Calculated properties

## Zr3Pt2AuZn3 (space group P-62m)
DFT-r2SCAN results
interband imaginary permittivity ε″ at 0.5 eV: 85
interband imaginary permittivity ε″ at 0.75 eV: 39
interband imaginary permittivity ε″ at 1 eV: 24
interband imaginary permittivity ε″ at 1.25 eV: 19
interband imaginary permittivity ε″ at 1.5 eV: 23
interband imaginary permittivity ε″ at 2 eV: 31

## tetragonal ScVCu4Zn2 (space group P4/mmm)
DFT-r2SCAN results
plasma energy: 2.89 eV
√⟨v_F²⟩: 3.85 ×10⁵ m/s
product of resistivity and mean free path: 23.8 ×10⁻¹⁶ Ω m²
lowest plasma frequency ωp: 2.45 eV
largest principal plasma frequency: 3.08 eV
ρλ along the most favorable axis: 21.6 ×10⁻¹⁶ Ω m²

## stannite Cu2ZnGeSe4 (space group I-42m)
DFT-r2SCAN results
average atomic basin volume of copper from Bader analysis: 15.0 Å3
average atomic basin volume of zinc from Bader analysis: 14.9 Å3
average atomic basin volume of germanium from Bader analysis: 16.6 Å3
average atomic basin volume of selenium from Bader analysis: 28.1 Å3

## orthorhombic CaYPtCu (space group Amm2)
DFT-r2SCAN results
volume per atom: 22 Å3/atom

## rhombohedral Ca3Pd4 (space group R-3)
DFT-r2SCAN results
CIE L*: 73
a* coordinate in CIELAB color space: 6
CIE 1976 b* coordinate: 8
metric chroma C*ab: 10

## monoclinic C16H12F4N2 (space group P2_1/c)
r²SCAN+rVV10 results
electron effective mass mn* (density of states): 6.9 m₀
effective density of states for electrons at T = 300 K: 4.5e+20 cm⁻³
energy separation between the two lowest conduction bands: 0.00 eV
hole effective mass mh*: 2.8 m₀
m*_DOS,h: 11 m₀
effective density of states in the valence band at 300 K: 9.3e+20 cm⁻³

## monoclinic ordered NiSb1.5As0.5 (space group Pm)
DFT-HSE06 results
calculated fundamental gap including spin–orbit effects: 0.00 eV

## trigonal BiAlRhO6 (space group P-31c)
DFT-r2SCAN results
ΔHf: -1.5 eV/atom

## cubic La4Re6O19 (space group I23)
DFT-r2SCAN results
modulus of the rhenium nuclear quadrupole coupling e²Qq/h: 312 MHz
highest zero-field quadrupole resonance frequency of the Re nuclei: 86.6 MHz

## monoclinic Mn5CrO12 (space group C2/m)
r²SCAN+U+rVV10 results
saturation magnetization: 1.05 T

## tetragonal CoMnGaSe4 (space group P4_122)
DFT-r2SCAN results
calculated band gap of the insulating spin channel: 1.12 eV

## alpha-C2H2O4
r²SCAN+rVV10 results
NN H–O separation: 1.00 angstrom
NN C–O separation: 1.22 angstrom

## tetragonal SrGa4Al3 (space group P4/mmm)
DFT-r2SCAN results
Ga 4s PDOS per atom integrated over occupied states: 1.1
mean energy of the filled gallium 4s states measured from the Fermi level: -6.33 eV
Ga 4p PDOS per atom integrated over occupied states: 2.1
mean energy of the filled gallium 4p states measured from the Fermi level: -3.45 eV
Al 3p PDOS per atom integrated over occupied states: 2.2
mean energy of the filled aluminum 3p states measured from the Fermi level: -3.59 eV

## rhombohedral Y4Pt2Zn (space group R-3m)
DFT-r2SCAN results
Y 4d PDOS per atom integrated over occupied states: 2.1
mean energy of the filled yttrium 4d states measured from the Fermi level: -2.24 eV
Pt 5d PDOS per atom integrated over occupied states: 9.0
mean energy of the filled platinum 5d states measured from the Fermi level: -3.70 eV
Zn 3d PDOS per atom integrated over occupied states: 9.9
mean energy of the filled zinc 3d states measured from the Fermi level: -7.40 eV

## monoclinic Na3Cu2IrO6 (space group C2/m)
r²SCAN+U results
Cu 3d PDOS per atom integrated over occupied states: 9.2
normalized first moment of the occupied Cu 3d projected density of states about the VBM: -4.00 eV
Ir 5d PDOS per atom integrated over occupied states: 6.4
normalized first moment of the occupied Ir 5d projected density of states about the VBM: -4.30 eV
O 2p PDOS per atom integrated over occupied states: 5.1
normalized first moment of the occupied O 2p projected density of states about the VBM: -3.64 eV

## monoclinic Sr2Ag7Al3 (space group P2/m)
DFT-r2SCAN results
ΔHf: -0.2 eV/atom